compound; space group; system; method; remark; result
PdAuAg; -; slab cut parallel to the (100) plane, thickness ≈ 9 Å, indices referred to the ordered cell; rev-vdW-DF2; -; density of states within about 0.2 eV of the Fermi level 0.376 states/eV per atom
Ta5W3; P4/mmm; (110) facet, d_slab = 4.6 Å; HSE; doubtful; density of states within about 0.2 eV of the Fermi level 0.523 states/eV per atom
Co3PdNi; R3m; (11-20) facet, d_slab = 5.1 Å; GGA-PBEsol; -; "density of states within about 0.2 eV of the Fermi level 1.107 states/eV per atom; spin polarisation near the Fermi level -75.32 %; largest spin moment on one atom 1.966 μB"
SnAs; P63/mmc; -; r2SCAN-L; -; "density of states within about 0.2 eV of the Fermi level 0.250 states/eV per atom; mean Fermi velocity 10.16 10⁵ m/s"
Nb5Cr4Al; P4/mmm; (101) facet, d_slab = 12.2 Å; HSE; -; "density of states within about 0.2 eV of the Fermi level 0.514 states/eV per atom; spin polarisation near the Fermi level -34.69 %; largest spin moment on one atom 3.889 μB"
CaPd2Au4; I4/mmm; -; DFT-LDA; -; density of states within about 0.2 eV of the Fermi level 0.372 states/eV per atom
PdCu8; -; slab cut parallel to the (100) plane, ~12 Å slab cut parallel to {110} of the cubic parent structure, with Ag occupying the outermost Cu sites; GGA-PBEsol; doubtful; density of states within about 0.2 eV of the Fermi level 0.322 states/eV per atom
ZrCoC; P-62m; (10-10) facet, d_slab = 15.4 Å; HSE; doubtful: the cells may be in different spin or electronic states, so their differences needn't come from the stated change; "density of states within about 0.2 eV of the Fermi level 0.116 states/eV per atom; spin polarisation near the Fermi level 85.20 %; largest spin moment on one atom 1.838 μB"
Ca2HfIr3; P63/mmc; (10-10) surface, 14.7 Å film; HSE; doubtful; density of states within about 0.2 eV of the Fermi level 0.480 states/eV per atom
SrYGa4; I-4m2; (100) surface, 8.4 Å film; r²SCAN; -; density of states within about 0.2 eV of the Fermi level 0.508 states/eV per atom
Ti5In4Al; P4/mmm; -; DFT-LDA; -; density of states within about 0.2 eV of the Fermi level 0.898 states/eV per atom
double perovskite Ba2CaReO6; I4/m; (100) facet, d_slab = 11.8 Å; GGA-PBEsol; -; density of states within about 0.2 eV of the Fermi level 0.522 states/eV per atom
Ti3InN; C2/m; (100) facet, d_slab = 8.9 Å; r²SCAN; -; density of states within about 0.2 eV of the Fermi level 0.890 states/eV per atom
ScTiGe4; -; (010) film, about 9 Å thick (on the ordered crystal's own axes), with La for the outermost Sc; r²SCAN; -; "density of states within about 0.2 eV of the Fermi level 0.501 states/eV per atom; spin polarisation near the Fermi level -7.81 %; largest spin moment on one atom 0.533 μB"
fcc ruthenium; -; (110) facet, d_slab = 16.0 Å; AM05; -; density of states within about 0.2 eV of the Fermi level 1.171 states/eV per atom
Ir3Rh; -; slab cut parallel to the (0001) plane, film thickness ~11 Å; DFT-LDA; -; density of states within about 0.2 eV of the Fermi level 1.341 states/eV per atom